We ran PBEsol with a finer k-mesh on r²SCAN+rVV10 geometries on an orthorhombic (Pca2_1) Hf$_{0.5}$Zr$_{0.5}$O$_{2}$(001) ferroelectric capacitor with O-terminated RuO$_{2}$(100) electrodes at zero bias (8 cation planes thick, ordered alloy, rutile RuO2 strained to fit the film, abrupt single-domain model, polarization counted from cubic fluorite, with 1 O added for each outermost cation at its top interface, polarized away from the top interface) (remark: the same calculation in HSE06 missed its lab check; sensitive to spin) and found that its conduction-band offset from the electrode Fermi level (P away from the interface) is 3.40 eV, its electron Schottky barrier height with polarization pointing toward the interface is 1.74 eV, its hole Schottky barrier height with polarization pointing away from the interface is 0.64 eV and its p-type SBH (polarization into the interface) is 2.30 eV.
When an orthorhombic (Pca2_1) Hf$_{0.5}$Zr$_{0.5}$O$_{2}$(001) ferroelectric capacitor with Ta-terminated TaN(111) electrodes at zero bias (8 cation planes (ordered alloy), rock-salt TaN under strain to fit the film, abrupt single-domain interfaces, polarization taken relative to cubic fluorite, top interface missing 1/2 O per outermost cation, polarized away from the top interface) is calculated with TASK on r²SCAN+rVV10 geometries (remark: the same calculation in HSE06 missed its lab check; an electrode reconstructed), the conduction-band offset from the electrode Fermi level (P away from the interface) is 1.57 eV, the electron Schottky barrier height with polarization pointing toward the interface is 2.19 eV, the hole Schottky barrier height with polarization pointing away from the interface is 3.78 eV and the p-type SBH (polarization into the interface) is 3.17 eV.
When a shorted capacitor of wurtzite Al0.75Y0.25N (0001) between Ta-ended TaC(111) electrodes (8 cation planes thick, ordered alloy with zigzag chains of the rarer cation, rock-salt TaC strained to fit the film, abrupt single-domain model) is calculated with PBEsol on r²SCAN+rVV10 geometries (remark: the same calculation in HSE06 missed its lab check; the electrode is strained by up to 6.2%), the conduction-band offset from the electrode Fermi level (P away from the interface) is 0.64 eV, the electron Schottky barrier height with polarization pointing toward the interface is 0.88 eV, the hole Schottky barrier height with polarization pointing away from the interface is 2.09 eV and the p-type SBH (polarization into the interface) is 1.85 eV.
When a shorted capacitor of polar (Pca21) Hf0.5Zr0.5O2 (001) between Ti-ended TiN(111) electrodes (8 cation planes thick, ordered alloy, rock-salt TiN strained to fit the film, abrupt single-domain model, polarization counted from cubic fluorite, with 1/2 O removed and 1/2 N added for each outermost cation at its top interface, polarized toward the top interface) is calculated with PBEsol with a finer k-mesh on r²SCAN+rVV10 geometries (remark: the same calculation in HSE06 missed its lab check; the film became distorted at an interface), the conduction-band offset from the electrode Fermi level (P away from the interface) is 0.82 eV, the electron Schottky barrier height with polarization pointing toward the interface is 0.42 eV, the hole Schottky barrier height with polarization pointing away from the interface is 3.20 eV and the p-type SBH (polarization into the interface) is 3.60 eV.
We ran LDA on r²SCAN+rVV10 geometries on a metal-ferroelectric-metal stack of (111)-oriented Pca2_1 Hf$_{0.5}$Zr$_{0.5}$O$_{2}$ and Pt(111) electrodes at zero bias (thickness = 10 cation planes, ordered alloy configuration, misfit strain applied to the fcc Pt electrodes, abrupt interfaces and a single domain assumed, polarization w.r.t. nonpolar cubic fluorite) (remark: the same calculation in HSE06 missed its lab check; an electrode reconstructed) and found that its conduction-band offset from the electrode Fermi level (P away from the interface) is 2.08 eV, its electron Schottky barrier height with polarization pointing toward the interface is 2.05 eV, its hole Schottky barrier height with polarization pointing away from the interface is 1.89 eV and its p-type SBH (polarization into the interface) is 1.92 eV.
We ran r²SCAN+rVV10 on the TiN/Al$_{0.67}$Sc$_{0.33}$N/TiN stack in short circuit ((0001)-oriented wurtzite film, Ti-terminated (111) electrodes) (8 cation planes thick, ordered alloy with zigzag chains of the rarer cation, rock-salt TiN strained to fit the film, abrupt single-domain model, with 1 N removed and 1 O added for each outermost cation at its top interface, polarized toward the top interface) (remark: the same calculation in HSE06 missed its lab check; the electrode is strained by up to 5.6%; a band edge is near the Fermi level in r2SCAN+rVV10, so carriers may spill into the film) and found that its conduction-band offset from the electrode Fermi level (P away from the interface) is 0.46 eV, its electron Schottky barrier height with polarization pointing toward the interface is 0.05 eV, its hole Schottky barrier height with polarization pointing away from the interface is 2.66 eV and its p-type SBH (polarization into the interface) is 3.07 eV.
We ran PBEsol on r²SCAN+rVV10 geometries on a shorted capacitor of tetragonal (P4mm) BaTiO3 (001) on SrO-ended SrRuO3(001) and under TiN(001) (17 cation planes thick, ending in TiO2, cubic perovskite SrRuO3 and rock-salt TiN strained to fit the film, abrupt single-domain model, polarized away from the top interface, reached by spontaneous reversal from the opposite polarity) (remark: the same calculation in HSE06 missed its lab check; the top electrode is strained by up to 6.1%; sensitive to spin; carriers spilled into the film in r2SCAN+rVV10, so barriers and fields reflect a pinned band edge, not the interface) and found that its conduction-band offset from the electrode Fermi level (P away from the interface) is -0.04 eV, its electron Schottky barrier height with polarization pointing toward the interface is -0.02 eV, its hole Schottky barrier height with polarization pointing away from the interface is 1.87 eV and its p-type SBH (polarization into the interface) is 1.85 eV.
We ran spin-polarized r²SCAN+rVV10 on geometries relaxed without spin on a shorted capacitor of tetragonal (P4mm) PbTiO3 (001) on SrO-ended SrRuO3(001) and under Ag(001) (17 cation planes thick, ending in TiO2, cubic perovskite SrRuO3 and fcc Ag strained to fit the film, abrupt single-domain model, polarized away from the top interface) (remark: the same calculation in HSE06 missed its lab check; the top electrode is strained by up to 5.0%; sensitive to the k-mesh; carriers spilled into the film in r2SCAN+rVV10, so barriers and fields reflect a pinned band edge, not the interface) and found that its conduction-band offset from the electrode Fermi level (P away from the interface) is 0.86 eV, its electron Schottky barrier height with polarization pointing toward the interface is -0.37 eV, its hole Schottky barrier height with polarization pointing away from the interface is 1.11 eV and its p-type SBH (polarization into the interface) is 2.35 eV.
When polar o-phase (Pca21) Hf$_{0.5}$Zr$_{0.5}$O$_{2}$(001) with RuAl(110) top and bottom contacts shorted together (monodomain ordered-alloy ferroelectric 10 cation layers thick, CsCl-type RuAl constrained to its in-plane lattice, abrupt interfaces, polarization with respect to Fm-3m fluorite) is calculated with PBEsol on r²SCAN+rVV10 geometries (remark: the same calculation in HSE06 missed its lab check), the conduction-band offset from the electrode Fermi level (P away from the interface) is 1.38 eV, the electron Schottky barrier height with polarization pointing toward the interface is 1.42 eV, the hole Schottky barrier height with polarization pointing away from the interface is 2.65 eV and the p-type SBH (polarization into the interface) is 2.61 eV.
When a shorted capacitor of wurtzite Al0.86B0.14N (0001) between W-ended WN(0001) electrodes (8 cation planes thick, ordered alloy with zigzag chains of the rarer cation, NiAs-type WN strained to fit the film, single domain) is calculated with RPBE on r²SCAN+rVV10 geometries (remark: the same calculation in HSE06 missed its lab check; the electrode is strained by up to 5.5%; an interface reacted), the conduction-band offset from the electrode Fermi level (P away from the interface) is 1.88 eV, the electron Schottky barrier height with polarization pointing toward the interface is 2.19 eV, the hole Schottky barrier height with polarization pointing away from the interface is 2.66 eV and the p-type SBH (polarization into the interface) is 2.35 eV.
We ran spin-polarized r²SCAN+rVV10 on geometries relaxed without spin on a tetragonal PbZr$_{0.5}$Ti$_{0.5}$O$_{3}$(001) thin film (space group P4mm) with palladium (001) top and bottom electrodes shorted together (16 cation planes thick, ending in (Zr,Ti)O2 below and PbO above, ordered alloy, fcc Pd strained to fit the film, single domain, polarized away from the top interface) (remark: the same calculation in HSE06 missed its lab check; an interface reacted) and found that its conduction-band offset from the electrode Fermi level (P away from the interface) is 1.75 eV, its electron Schottky barrier height with polarization pointing toward the interface is 0.54 eV, its hole Schottky barrier height with polarization pointing away from the interface is 1.06 eV and its p-type SBH (polarization into the interface) is 2.27 eV.
We ran PBEsol with a finer k-mesh on r²SCAN+rVV10 geometries on an orthorhombic (Pca2_1) HfO$_{2}$(001) ferroelectric capacitor with Ti-terminated TiN(111) electrodes at zero bias (8 cation planes thick, rock-salt TiN strained to fit the film, abrupt single-domain model, polarization counted from cubic fluorite, with 1 O added for each outermost cation at its top interface, polarized away from the top interface) (remark: the same calculation in HSE06 missed its lab check) and found that its conduction-band offset from the electrode Fermi level (P away from the interface) is 1.35 eV, its electron Schottky barrier height with polarization pointing toward the interface is 1.11 eV, its hole Schottky barrier height with polarization pointing away from the interface is 3.03 eV and its p-type SBH (polarization into the interface) is 3.26 eV.
We ran spin-polarized r²SCAN+rVV10 on geometries relaxed without spin on a shorted capacitor of wurtzite Al0.86Sc0.14N (0001) between W-ended WN(0001) electrodes (8 cation planes thick, ordered alloy with zigzag chains of the rarer cation, NiAs-type WN strained to fit the film, abrupt single-domain model) (remark: the same calculation in HSE06 missed its lab check) and found that its conduction-band offset from the electrode Fermi level (P away from the interface) is 1.36 eV, its electron Schottky barrier height with polarization pointing toward the interface is 2.11 eV, its hole Schottky barrier height with polarization pointing away from the interface is 2.57 eV and its p-type SBH (polarization into the interface) is 1.82 eV.
We ran r²SCAN+rVV10 on a metal-ferroelectric-metal stack of (111)-oriented Pca2_1 Hf$_{0.5}$Zr$_{0.5}$O$_{2}$ and Rh(111) electrodes at zero bias (6 cation planes thick, ordered alloy, fcc Rh strained to fit the film, abrupt single-domain model, polarization counted from cubic fluorite, with 1/2 H added for each outermost cation at its top interface, polarized away from the top interface) (remark: the same calculation in HSE06 missed its lab check) and found that its conduction-band offset from the electrode Fermi level (P away from the interface) is 2.17 eV, its electron Schottky barrier height with polarization pointing toward the interface is 2.19 eV, its hole Schottky barrier height with polarization pointing away from the interface is 2.41 eV and its p-type SBH (polarization into the interface) is 2.39 eV.
We ran HSE06 band edges on the r²SCAN+rVV10 line-up on the short-circuited Ru(0001)/Pca2_1-Hf$_{0.5}$Zr$_{0.5}$O$_{2}$(111)/Ru(0001) heterostructure (6 cation planes thick, ordered alloy, hcp Ru strained to fit the film, single domain, polarization counted from cubic fluorite, with Ga in place of all the outermost cations and 1/2 O removed for each outermost cation at its top interface, polarized toward the top interface) (remark: this method missed its lab check; an interface reacted) and found that its conduction-band offset from the electrode Fermi level (P away from the interface) is 2.28 eV, its electron Schottky barrier height with polarization pointing toward the interface is 3.13 eV, its hole Schottky barrier height with polarization pointing away from the interface is 3.46 eV and its p-type SBH (polarization into the interface) is 2.61 eV.
We ran HSE06 band edges on the r²SCAN+rVV10 line-up on a shorted MIM structure with rhodium-terminated RhAl(001) plates and a (001)-oriented P4mm PbZr$_{0.5}$Ti$_{0.5}$O$_{3}$ insulator (16 cation planes thick, ending in (Zr,Ti)O2 below and PbO above, ordered alloy, CsCl-type RhAl strained to fit the film, abrupt single-domain model, polarized toward the top interface) (remark: this method missed its lab check; the electrode is strained by up to 5.2%) and found that its conduction-band offset from the electrode Fermi level (P away from the interface) is 1.79 eV, its electron Schottky barrier height with polarization pointing toward the interface is 1.33 eV, its hole Schottky barrier height with polarization pointing away from the interface is 1.74 eV and its p-type SBH (polarization into the interface) is 2.21 eV.